Calculated properties

W$_2$CSi in P$\bar{6}$m2, hexagonal
functional: DFT-PBEsol
lattice constant a: 2.970 Å
lattice constant c: 6.500 Å
density: 13.64 g/cm³
mean distance to the nearest neighbour: 2.288 Å

K$_3$CO$_3$F in R$\bar{3}$c, rhombohedral, +1% biaxial strain in the (10-10) plane
functional: DFT-PBE
theoretical band gap: 3.8 eV